Simulation summary

Calculations on Cu1 La1 Se1 in P4/nmm with HSE yield a calculated band gap Eg of 0.0 eV.